DFT results

| Crystal | Case | Theory | Remark | Base-10 logarithm of the reaction probability per incident gas molecule at 300 °C, if not blocked by the layer |
|---|---|---|---|---|
| the reaction Rh(acac)3* → Rh(acac)2* + acac* on Rh(111) precovered with 3.8 CO per nm² | 1.57 nm² cell, acac: acetylacetonate | harmonic transition-state theory on optB88-vdW//rev-vdW-DF2 | the same calculation in rev-vdW-DF2 missed its lab check on clean surfaces' barriers; any barrier to entering the layer is left out; DFT didn't follow the whole path; may be too fast, as any rise to the separated fragments isn't counted | 0.0 |